First-principles data

Formula & Space group & Theory & Small-sphere absorption in water over the 400–700 nm range [μm²/μm³] & Small-sphere absorption in water over the 700–1350 nm range [μm²/μm³] \\
\hline
Rh$_{5}$CuZn$_{4}$ & P4/mmm & DFT-r2SCAN & 19 & 5.7 \\
Sc$_{6}$FeS$_{2}$ & P$\bar{6}$2m & DFT-r2SCAN & 19 & 6.0 \\
Sc$_{6}$Pd$_{5}$Sb & Cmmm & DFT-r2SCAN & 24 & 8.3 \\
VMnRuRh & F$\bar{4}$3m & DFT-r2SCAN & 7.7 & 2.4 \\